Calculated properties

When RbFe2I8 in C2/m is calculated with r²SCAN+U+rVV10, the E_form is -0.41 eV per atom.